Simulation summary

| crystal | symmetry | system | functional | remark | log10 of the equilibrium concentration per lattice site at 400 °C (stoichiometric crystal) | log10 of the equilibrium concentration per lattice site at 400 °C (0.2 at.% excess Mo) | log10 of the equilibrium concentration per lattice site at 400 °C (0.2 at.% excess Si) |
|---|---|---|---|---|---|---|---|
| MoSi2 | I4/mmm | Mo on Si's site paired with interstitial Si, lowest such form found | r2SCAN + dilute-defect thermodynamics with r2SCAN vibrations | not checked against measurements; may not be converged with the cell's size | -61.0 | -39.2 | -75.7 |